Calculated properties

Y3Co2In [P4/mmm, No. 123] | r²SCAN | mean atoms-in-molecules (AIM) charge on Y: 1.44 e | mean atoms-in-molecules (AIM) charge on Co: -1.54 e | mean atoms-in-molecules (AIM) charge on In: -1.23 e
Y3Zn2Ge4 [C2/m, No. 12] | r²SCAN | mean atoms-in-molecules (AIM) charge on Y: 1.60 e | mean atoms-in-molecules (AIM) charge on Zn: -0.04 e | mean atoms-in-molecules (AIM) charge on Ge: -1.18 e
La3Ag3Ga [C2/m, No. 12] | r²SCAN | mean atoms-in-molecules (AIM) charge on La: 1.32 e | mean atoms-in-molecules (AIM) charge on Ag: -1.10 e | mean atoms-in-molecules (AIM) charge on Ga: -0.67 e
La6Sn2AsSe3 [C2/m, No. 12] | r²SCAN+rVV10 | mean atoms-in-molecules (AIM) charge on La: 1.58 e | mean atoms-in-molecules (AIM) charge on Sn: -1.73 e | mean atoms-in-molecules (AIM) charge on As: -1.76 e | mean atoms-in-molecules (AIM) charge on Se: -1.41 e